Simulation summary

Compound; Symmetry; System; Theory; Remark; Substitution energy [eV]
NbRh; P2/m, monoclinic; Ti_Nb defect (site 1 of 2), substitution level 1/12; PBEsol; -; -0.51
Cd3Zn4S3Te4; R3m, rhombohedral; Bi_S defect (site 2 of 3), substitution level 1/9; GAM; doubtful: it includes the strain energy of another functional's geometry; 2.58